{"compound": "MoPBr", "space_group": "P-6m2, No. 187", "method": "LAK", "remark": "doubtful: it includes the strain energy of another functional's geometry", "ΔEf [eV/atom]": 0.02}
{"compound": "Hf2CaBaO6", "space_group": "Pm, No. 6", "method": "RPBE", "remark": "doubtful: it includes the strain energy of another functional's geometry", "ΔEf [eV/atom]": -3.20}
{"compound": "TiHfSr3O7", "space_group": "I4mm, No. 107", "method": "PBEsol", "ΔEf [eV/atom]": -3.27}
{"compound": "BiSb3Se3Te3", "space_group": "R3m, No. 160", "method": "MACE-MPA-0+D3(BJ) (machine-learned potential)", "ΔEf [eV/atom]": -0.25}